DFT results

* β-WB (space group Cmcm), +1% uniaxial strain along [001]: HSE06 density of states within about 0.2 eV of the Fermi level 0.315 states/eV per atom, mean Fermi velocity 7.744 10⁵ m/s
* γ''-NbNi3 (space group I4/mmm), +1% uniaxial strain along [001]: PBEsol density of states within about 0.2 eV of the Fermi level 0.416 states/eV per atom, mean Fermi velocity 4.033 10⁵ m/s, energy relative to the unstrained cell 0.817 meV/atom, uniaxial stress, positive in tension 2.229 GPa
* Cu$_3$V$_2$O$_8$ (space group P-1, no. 2): r2SCAN lowest optical phonon at the zone centre (negative if imaginary) 76.25 cm⁻¹
* Ca4Ir3RhAg2 (space group Cm): r²SCAN+SOC calculated band gap 0.00 eV
* MgGeN2 (space group R3m), -0.5% uniaxial strain along [0001]: rev-vdW-DF2 volume 12.1 Å³ per atom
* Ti$_3$Mg$_2$ (space group R-3m, no. 166): r²SCAN-L net magnetic moment 0.41 μB per atom
* HfNbRh$_6$ (space group P4/mmm, no. 123): HSE06 calculated band gap 0.00 eV
* LaFBr2 (space group P63/mmc), +0.75% uniaxial strain along [11-20]: PET-MAD-S 1.6+D3(BJ) (machine-learned potential) volume 26.7 Å³ per atom
* AuSbF$_6$ (space group R-3, no. 148): SevenNet-l3i5 (machine-learned potential) bulk modulus 9 GPa
* WMo$_3$S$_6$Te$_2$ (space group P3m1, no. 156), ε$_{biax}$ = -1.2% in the (0001) plane: rVV10 volume 20.0 Å³ per atom
* Hf6NiGa2 (space group P-62m): WC density of states within about 0.2 eV of the Fermi level 1.062 states/eV per atom
* PbCd$_4$Te$_2$Se$_3$ (space group Cm, no. 8): SCAN (remark: doubtful: it includes the strain energy of another functional's geometry) energy of mixing from PbCd4Te5 and PbCd4Se5 in the Imm2 structure -0.841 meV/atom
* HfZn$_2$Si (space group P4/mmm, no. 123): HSE06 density of states within about 0.2 eV of the Fermi level 0.303 states/eV per atom, mean Fermi velocity 7.642 10⁵ m/s, shear modulus (Hill average) 71.08 GPa, Young's modulus (Hill average) 177.0 GPa, elastic constant C11 221.7 GPa, elastic constant C12 83.11 GPa
* Ca$_3$ZnO$_4$ (space group Pm-3m, no. 221): PBEsol formation energy -2.58 eV per atom
* PbSi$_5$ (space group C2/m, no. 12): HSE06 calculated smallest direct gap 0.569 eV
* Y$_4$NS$_3$ (space group I4/mmm, no. 139): PET-MAD-S 1.6 (machine-learned potential) bulk modulus 96 GPa